{"formula": "full-Heusler AlRu2Ti", "xc": "HISS", "V/N [A^3/atom]": 13.6}